Calculated properties

r²SCAN+rVV10 run on pristine TiC(100), (dimethylamino)trimethylsilane adsorbed, 1.21 nm² cell finished: nearest-neighbour distance from the molecule's N to surface Ti = 2.55 angstrom, maximum adsorption-induced Si–N bond stretching in the molecule = 4 %, Bader charge of the adsorbate = -0.07 e